- low-density a-InGaZnO4 (ρ = 4.75 g/cm³), O atom (bonded to 2 In, 1 Ga and 1 Zn; 3.47 Å from the defect) at an O vacancy holding one H (charge -1; as H on metal; the missing O was bonded to 2 In and 1 Ga; nearest metals Ga at 1.9 Å, In at 2.0 Å, In at 2.2 Å, Zn at 3.3 Å and Zn at 3.4 Å): LAK on r2SCAN geometries (remark: such values missed their lab check; a learned potential made the glass; the structure isn't a minimum in HSE06; metals trap two of the electrons, and in HSE06 such forms are almost never as stable as charge +1) quadrupole coupling C_Q of ¹⁷O -3.43 MHz